DFT results

Compound & Symmetry & Functional & Result \\
\hline
LaPd2Cu & Pnma, no. 62 & DFT (r2SCAN) & interband ε2 at 0.5 eV 63; interband ε2 at 0.75 eV 37; interband ε2 at 1 eV 27; interband ε2 at 1.25 eV 24; interband ε2 at 1.5 eV 21; interband ε2 at 2 eV 18 \\
La2Al3Si2 & C2/m, no. 12 & DFT (r2SCAN) & interband ε2 at 3 eV 18; interband ε2 at 5 eV 7.9 \\
Mg3Sb & Pm-3m & DFT (r2SCAN) & interband ε2 at 3 eV 18; interband ε2 at 5 eV 3.4 \\
Zr2Ni2Zn & P4/mbm, no. 127 & DFT (r2SCAN) & interband ε2 at 3 eV 20; interband ε2 at 5 eV 8.4 \\
ScZr2NiCu2Al3 & Amm2, no. 38 & DFT (r2SCAN) & interband ε2 at 0.5 eV 65; interband ε2 at 0.75 eV 42; interband ε2 at 1 eV 31; interband ε2 at 1.25 eV 29; interband ε2 at 1.5 eV 25; interband ε2 at 2 eV 19 \\
MgHf5Ir6 & Immm, no. 71 & DFT (r2SCAN) & interband ε2 at 3 eV 16; interband ε2 at 5 eV 13 \\
La3BiTe2 & P-3m1, no. 164 & r²SCAN+rVV10 & interband ε2 at 0.5 eV 14; interband ε2 at 0.75 eV 3.6; interband ε2 at 1 eV 1.8; interband ε2 at 1.25 eV 1.8; interband ε2 at 1.5 eV 2.5; interband ε2 at 2 eV 6.2 \\
Zr4Al2S & C2/m & DFT (r2SCAN) & interband ε2 at 3 eV 13; interband ε2 at 5 eV 8.0 \\
Ta3Ni4Si4 & Immm, no. 71 & DFT (r2SCAN) & interband ε2 at 3 eV 16; interband ε2 at 5 eV 11 \\
Mg2ZrPd2 & Cmmm & DFT (r2SCAN) & interband ε2 at 3 eV 10; interband ε2 at 5 eV 6.1 \\
Zr2TaAu & Pmmm, no. 47 & DFT (r2SCAN) & interband ε2 at 3 eV 12; interband ε2 at 5 eV 11 \\
Ca2Ag2Sn & C2/c, no. 15 & DFT (r2SCAN) & interband ε2 at 0.5 eV 30; interband ε2 at 0.75 eV 39; interband ε2 at 1 eV 46; interband ε2 at 1.25 eV 41; interband ε2 at 1.5 eV 29; interband ε2 at 2 eV 19 \\